With hybrid DFT (HSE06), we obtain for Zr substituting for In in zinc-blende InSb (F-43m) (1 in 16) (remark: doubtful: it includes the strain energy of another functional's geometry) a substitutional energy of 1.02 eV.